Within DFT-r2SCAN, the Σ3 (111)[1-10] symmetric tilt grain boundary in fcc Ir (pulled along its normal at 0 K with the lateral lattice held, 12-site bicrystal 2.7 Å across at its narrowest with boundaries 13 Å apart, 450 eV cutoff, strain counted from the clean bicrystal's length) is found to have a distance between the Ir-Ir neighbours that the load stretches most (at the highest stress) of 3.02 Å, a radius of the largest void, to the nearest nucleus (at the highest stress) of 2.0 Å and a largest lateral slip between neighbouring atoms (at the highest stress) of 0.0 Å.